Computed values

r2SCAN-D4//ωB97X-D3(BJ) run on GeCl(OH)2⁻ + OH channel of dissociative attachment to GeCl(OH)3 in the gas phase (remark: not checked against measurements) finished: thermodynamic threshold (T = 0 K) = 1.21 eV
PBE0-D3(BJ)//ωB97X-D3(BJ) run on the gas-phase dissociative electron attachment e⁻ + Ni(acac) → Ni⁻ + acac, acac: acetylacetonato (remark: not checked against measurements) finished: thermodynamic threshold (T = 0 K) = 2.90 eV
PBE0-D3(BJ)//ωB97X-D3(BJ) run on gas-phase dissociative electron attachment e⁻ + SeCl(SMe) → SeCl⁻ + SMe (remark: not checked against measurements) finished: thermodynamic threshold (T = 0 K) = 0.13 eV
r2SCAN-D4//ωB97X-D3(BJ) run on Mg(NH2)⁺ + Cl + 2e⁻ channel in electron ionization of gaseous MgCl(NH2) (remark: not checked against measurements) finished: thermodynamic threshold (T = 0 K) = 11.97 eV
r2SCAN-D4//ωB97X-D3(BJ) run on gas-phase dissociative ionization e⁻ + GeMe(OH)3 → Ge(OH)3 + CH3⁺ + 2 e⁻ (remark: not checked against measurements) finished: thermodynamic threshold (T = 0 K) = 13.32 eV
r2SCAN-D4//ωB97X-D3(BJ) run on dissociative ionization of gaseous CF3SF5 into SF4CF3 + F⁺ + 2 e⁻ by electron impact, parent molecule: trifluoromethylsulfur pentafluoride (remark: not checked against measurements) finished: thermodynamic threshold (T = 0 K) = 21.70 eV
r2SCAN-D4//ωB97X-D3(BJ) run on dissociative electron ionisation of an isolated PH2(OH) molecule into PH2⁺, neutral OH and 2 outgoing electrons (remark: not checked against measurements) finished: thermodynamic threshold (T = 0 K) = 13.73 eV
r2SCAN-D4//ωB97X-D3(BJ) run on gas-phase ion-pair formation e⁻ + MoO2Cl(NMe2) → MoO2(NMe2)⁺ + Cl⁻ + e⁻ (remark: not checked against measurements) finished: thermodynamic threshold (T = 0 K) = 8.76 eV
PBE0-D3(BJ)//ωB97X-D3(BJ) run on electron-attachment-induced cleavage of vapor-phase GeFI into neutral GeI and the atomic fluorine anion (remark: not checked against measurements) finished: thermodynamic threshold (T = 0 K) = 1.92 eV
ωB97M-V//ωB97X-D3(BJ) run on gas-phase dissociative electron attachment e⁻ + MeN=CH2 → CH3NCH + H⁻, parent molecule: N-methylmethanimine (remark: not checked against measurements) finished: thermodynamic threshold (T = 0 K) = 3.34 eV
B2GP-PLYP-D3(BJ)//ωB97X-D3(BJ) run on the gas-phase dissociative ionization e⁻ + In(MeCp)Me → In(MeCp) + CH3⁺ + 2 e⁻ (remark: not checked against measurements) finished: thermodynamic threshold (T = 0 K) = 9.91 eV
ωB97M-V//ωB97X-D3(BJ) run on the gas-phase ion-pair formation e⁻ + 1-C4F8 → CF2CFCF2CF2⁺ + F⁻ + e⁻, parent molecule: octafluoro-1-butene (remark: not checked against measurements) finished: thermodynamic threshold (T = 0 K) = 10.63 eV
r2SCAN-D4//ωB97X-D3(BJ) run on the gas-phase dissociative ionization e⁻ + CF3CH2OH → CF2CH2OH + F⁺ + 2 e⁻, parent molecule: 2,2,2-trifluoroethanol finished: thermodynamic threshold (T = 0 K) = 22.79 eV
CCSD(T)//ωB97X-D3(BJ) run on gas-phase dissociative ionization e⁻ + GeCp(OH) → GeCp⁺ + OH + 2 e⁻ (remark: not checked against measurements) finished: thermodynamic threshold (T = 0 K) = 9.41 eV
PBE0-D3(BJ)//ωB97X-D3(BJ) run on dissociative ionization of gaseous CF2 into CF + F⁺ + 2 e⁻ by electron impact finished: thermodynamic threshold (T = 0 K) = 22.67 eV
ωB97M-V//ωB97X-D3(BJ) run on the gas-phase dissociative ionization e⁻ + Ti(NCO)4 → Ti(NCO)3 + NCO⁺ + 2 e⁻ (remark: not checked against measurements) finished: thermodynamic threshold (T = 0 K) = 15.56 eV
PBE0-D3(BJ)//ωB97X-D3(BJ) run on dissociative electron attachment to gas-phase HfF2(NH2) forming NH2⁻ and HfF2 (remark: not checked against measurements; the spin-orbit correction may lower a closed shell slightly too much) finished: thermodynamic threshold (T = 0 K) = 3.98 eV
r2SCAN-D4//ωB97X-D3(BJ) run on dissociative attachment (e + PdH → Pd + H⁻, gas phase) (remark: not checked against measurements) finished: thermodynamic threshold (T = 0 K) = 1.96 eV
B2GP-PLYP-D3(BJ)//ωB97X-D3(BJ) run on gas-phase dissociative electron attachment e⁻ + tBuCHO → CH3C(CH2)(CH3)CHO⁻ (rearranged) + H, parent molecule: 2,2-dimethylpropanal (remark: not checked against measurements) finished: thermodynamic threshold (T = 0 K) = 3.25 eV
CCSD(T)//ωB97X-D3(BJ) run on the gas-phase dissociative ionization e⁻ + IrClBr2 → IrBr2 + Cl⁺ + 2 e⁻ (remark: not checked against measurements) finished: thermodynamic threshold (T = 0 K) = 15.39 eV
r2SCAN-D4//ωB97X-D3(BJ) run on SbF2⁺ + H + 2e⁻ channel in electron ionization of gaseous SbHF2 (remark: not checked against measurements) finished: thermodynamic threshold (T = 0 K) = 11.33 eV
CCSD(T)//ωB97X-D3(BJ) run on the gas-phase dissociative electron attachment e⁻ + TaO(NH2) → Ta(NH2)⁻ + O (remark: not checked against measurements) finished: thermodynamic threshold (T = 0 K) = 7.83 eV
ωB97M-V//ωB97X-D3(BJ) run on SiH⁻ + NH2 channel of dissociative attachment to SiH(NH2) in the gas phase (remark: not checked against measurements) finished: thermodynamic threshold (T = 0 K) = 3.45 eV
r2SCAN-D4//ωB97X-D3(BJ) run on dissociative ionization of gaseous BHF2 into BF2 + H⁺ + 2 e⁻ by electron impact (remark: not checked against measurements) finished: thermodynamic threshold (T = 0 K) = 18.00 eV